DFT results

| compound | symmetry | system | theory | remark | result |
|---|---|---|---|---|---|
| Ca4MgAl2Si3O14 | #1 | - | r2SCAN | signs depend on the cell's orientation | electro-optical coefficient r62 -0.33 pm/V; electro-optical coefficient r42 -0.31 pm/V; electro-optical coefficient r11 -0.29 pm/V; electro-optical coefficient r21 -0.28 pm/V; electro-optical coefficient r41 -0.21 pm/V; electro-optical coefficient r63 -0.18 pm/V |
| cadmium aluminum oxide CdAl4O7 | #15 | electron transport | HSE06 + spin-orbit coupling | - | 300 K Seebeck coefficient when doped to 1e+18 carriers per cubic centimeter -381 uV/K; 300 K Seebeck coefficient when doped to 1e+19 carriers per cubic centimeter -192 uV/K; 300 K Seebeck coefficient when doped to 1e+20 carriers per cubic centimeter -59 uV/K |